We ran LDA on TiCl2 in P-3m1 (at 0.5 GPa) and found that its calculated energy gap is 0.00 eV. When a sheet of NbSe2 is calculated with PBE, the calculated energy gap is 0.00 eV.